| Formula | Theory | Remark | Result |
|---|---|---|---|
| C2/m Ni₃Sn₄(001) on C2/c Li₃TaO₄(001) | r2SCAN+rVV10 | this method failed a lab check: work of separation | W_sep 0.62 J/m^2 |
| Fm3̄m HfO₂(111) with a Pmmn TaNi₃(010) overlayer | r2SCAN+rVV10 with HSE06 band edges | this method failed a lab check: a barrier's change between two metals on one substrate | n-type barrier height 1.31 eV; p-type barrier height 4.12 eV |